Formula & System & Method & Wiberg bond index (WBI) for Ti–O(carboxyl) & Ti-OH bond order (Wiberg) & Smallest WBI between Ti and a coordinated water molecule & Maximum titanium–water bond order (Wiberg) \\
\hline
aqueous [Ti(C2H5NO2)(OH)(H2O)4]²⁺ & octahedral, doublet, ligand bound by 1 carboxyl O, protonated at amine N; ligand, in any protonation state: glycinate & ωB97M-V/SMD//B3LYP-D4 with no outer waters & 0.41 & 1.02 & 0.26 & 0.37 \\